Within r2SCAN+rVV10 with HSE06 band edges, the cubic RuAl(110)/tetragonal Bi2O2Te(103) contact (remark: this method failed a lab check: a barrier's change between two metals on one substrate) is found to have a p-type SBH of 0.496 eV.
Within r2SCAN with HSE06 band edges, HfPb on a-ZrO2 (remark: a learned potential made the glass; doubtful) is found to have a p-type SBH of 4.27 eV.